Simulation summary

compound	system	method	remark	result
H-decorated V_O near the interface between amorphous SiO$_{2}$ and the (-201) face of β-Ga$_{2}$O$_{3}$	1.0 Å into the β-Ga2O3 from interface 1	HSE06	one site in one model; a metastable level; the passivant doesn't stay bonded at the defect; its depth differs with its charge; this method missed its lab check	(+2/+1) trap energy level above the β-Ga$_{2}$O$_{3}$ valence band (E$_{T}$ − E$_{V}$) 1.32 eV
an O vacancy with 2 N in place of 2 O beside it near the interface of amorphous Al2O3 on β-Ga2O3(-201)	1.1 Å into the β-Ga2O3 from interface 1	TASK	one site in one model; a metastable level in HSE06; the same calculation in HSE06 missed its lab check	(0/-1) trap energy level above the β-Ga$_{2}$O$_{3}$ valence band (E$_{T}$ − E$_{V}$) 2.59 eV; (-1/-2) trap energy level above the β-Ga$_{2}$O$_{3}$ valence band (E$_{T}$ − E$_{V}$) 2.44 eV